Simulation summary

## TiSi2(001) (Fddd) with a Tm(0001) (P6_3/mmc) overlayer
r2SCAN+rVV10 results
W_sep: 3.13 J m⁻²
shortest nearest-neighbor distance across the interface: 2.68 angstrom
work function difference (Tm minus TiSi2): -0.268 eV

## Pmmn CuTe(001) on R-3m CsICl2(01-12)
r2SCAN+rVV10 results
remark: this method failed a lab check: work of separation
W_sep: 0.172 J m⁻²

## Pmmn Ag3Sn(001) on R-3c TeO3(10-11)
r2SCAN+rVV10 results
remark: this method failed a lab check: work of separation
W_sep: 2.21 J m⁻²

## NbSe2(0001) (P6_3/mmc) with a NbGa3(101) (I4/mmm) overlayer
r2SCAN+rVV10 results
W_sep: 1.31 J m⁻²
shortest nearest-neighbor distance across the interface: 2.37 angstrom
work function difference (NbGa3 minus NbSe2): -1.20 eV

## LaSe(100) (Fm-3m) with a Sn(100) (I4_1/amd) overlayer, fit 2
r2SCAN+rVV10 results
W_sep: 1.47 J m⁻²
shortest nearest-neighbor distance across the interface: 3.32 angstrom
work function difference (Sn minus LaSe): 1.89 eV

## Mo3Si(111) (Pm-3n) with a Sn(101) (I4_1/amd) overlayer
r2SCAN+rVV10 results
W_sep: 3.15 J m⁻²
shortest nearest-neighbor distance across the interface: 2.74 angstrom
work function difference (Sn minus Mo3Si): 0.104 eV

## Fm-3m GeTe(100) on Pa-3 PtAs2(100)
r2SCAN+rVV10 results
W_sep: 1.51 J m⁻²
shortest nearest-neighbor distance across the interface: 2.56 angstrom
interface dipole: -0.435 eV

## F-43m SiC(110) on Pnma GeS(100)
r2SCAN+rVV10 results
W_sep: 1.86 J m⁻²
shortest nearest-neighbor distance across the interface: 2.04 angstrom
interface dipole: 0.0391 eV

## Fm-3m TiN(100) on Pmc21 ScAlN2(100) [wurtzite (11-20)]
r2SCAN+rVV10 results
remark: this method failed a lab check: work of separation
W_sep: 1.16 J m⁻²

## Au(111) (Fm-3m) with a LaBi(100) (Fm-3m) overlayer, fit 2
r2SCAN+rVV10 results
W_sep: 1.59 J m⁻²
shortest nearest-neighbor distance across the interface: 2.82 angstrom
work function difference (LaBi minus Au): -1.44 eV

## NdCd(100) (Pm-3m) with a SrRuO3(010) (Pnma) overlayer
r2SCAN+rVV10 results
W_sep: 5.66 J m⁻²
shortest nearest-neighbor distance across the interface: 2.25 angstrom
work function difference (SrRuO3 minus NdCd): 1.81 eV

## ZrO2(101) (P4_2/nmc) with a KSmS2(0001) (R-3m) overlayer
r2SCAN+rVV10 results
W_sep: 0.207 J m⁻²
shortest nearest-neighbor distance across the interface: 2.91 angstrom
interface dipole: -0.460 eV